DFT results

Compound; Space group; System; Functional; Remark; Result
wurtzite BeO; P63mc; substitutional boron on the beryllium site adjacent to substitutional boron on the beryllium site, charge -1, C1 symmetry, local vibrational mode: the only one, shared by the defect's B and B; DFT (r2SCAN); its lab check passed, but had no case like this; harmonic frequency shift Δω of the defect with a ¹⁰B–¹⁰B pair relative to ¹¹B–¹¹B 53.3 cm^-1
transition state for the gas-phase ligand-exchange reaction MoOF4 + TiCl4 → MoOClF3 + TiCl3F; -; on the singlet potential energy surface; ωB97X-D3(BJ); -; "bond-breaking Mo···F distance 1.93 Å; breaking-bond Mo-F MBO 0.56; bond-breaking Ti···Cl distance 2.23 Å; breaking-bond Ti-Cl MBO 0.95; r_Mo–Cl (forming bond) 3.13 Å; BO_Mayer(Mo–Cl) of the forming bond 0.22"
aqueous cleavage of the Si-O bond of Si(NH2)2(OH)-OSiH3 (a cluster model of silicon oxynitride) by HO2⁻ (keeping its O-O bond); -; with 3 extra explicit water molecules and 1 M etchant, via an associative route; ωB97M-V/SMD//B3LYP-D4; this method missed its lab check; "Gibbs free energy of the reactant complex relative to the separated reactants at 25 °C 2.6 kJ mol⁻¹; free energy of TS1 (Si–O formation with H transfer) relative to the isolated reactants at 25 °C 44.5 kJ mol⁻¹; relative Gibbs energy of intermediate 1 (adduct, 25 °C, separated reactants = 0) 11.7 kJ mol⁻¹; relative free energy of the second transition structure (H transfer) at 25 °C, with the sum of the isolated reactants set to zero 22.9 kJ mol⁻¹; ΔG(IM2) relative to isolated reactants (adduct, T = 25 °C) -6.0 kJ mol⁻¹; relative Gibbs energy of the third transition state (Si-O bond formation, 25 °C, separated reactants = 0) 38.0 kJ mol⁻¹"
diamond cubic Si; Fd-3m; substitutional gold atom adjacent to a substitutional gallium atom, μ_tot(q = 0) = 2 μB, μ_tot(q = -1) = 1 μB; DD-r2SCAN; "the spin is unsure; from an extrapolated curve; such barriers missed their lab check, and real ones can be far lower"; "classical electron trapping barrier from configuration-coordinate potential energy curves, defect charge 0 before capture 0.23 eV; classical barrier for hole capture at charge state -1 (configuration-coordinate diagram) 0.75 eV"
oxygen interstitial in the subsurface region of Ru(0001); -; 6 O* per cell, areal density 10.5 nm⁻², weakest-binding one moved to its minimum-energy site in the first 2.15 Å under the surface, other O* staying adsorbed; r2SCAN+rVV10 on rescaled rev-vdW-DF2 geometries; the same calculation in rev-vdW-DF2 missed its lab check on pure metals; energy referenced to oxygen adsorbed on the surface 2.42 eV
GeS2 glass; -; one Ne atom, energetically preferred site in one glass model, centered 3.22 Å from the nearest atom of the unperturbed network, closest approach Ne–S at 3.23 Å, guest at rest; r2SCAN+rVV10; "a learned potential made the glass; a lower site may be missing"; "rigid-host harmonic ω_max of the guest 70 cm^-1; 2nd highest harmonic frequency of the guest (host atoms fixed) 40 cm^-1"
β-Si3N4(10-10) covered with NH2 (4.5 nm⁻²) and NH (4.5 nm⁻²); -; "band of the Hf-Cl stretch of Cl bonded to Hf (mixed with the wag of NH2 bonded to Si; the higher in wavenumber of 2 such; 2 modes per cell) at the reacting site after the step N-H* + HfCl4 → N-HfCl3* + HCl, cell covering 1.3 square nanometres"; r2SCAN+rVV10; the product may have lower forms; "d_avg of the bonds involved in the stretching mode 2.322 Å; bond-parallel Cartesian force constant k_∥ between the two bonded atoms 15.0 eV/Å²"
polar orthorhombic (Pca21) Hf0.5Zr0.5O2 with Sc on 12.5% of the cation sites and compensating vacancies on 3.12% of the O sites; -; Hf14Zr14Sc4O62 SQS (one configuration), (111) film strained biaxially by +2%, collective polarization reversal with role reversal of polar and spacer layers; DFT (PBEsol); "the same calculation in r2SCAN+rVV10 missed its lab check; the polar phase is strongly distorted; real films switch at far lower fields"; "intrinsic coercive field from the maximum slope of the switching path, forward 4.2 MV/cm; intrinsic E_c from the steepest slope of the path (backward) 3.1 MV/cm"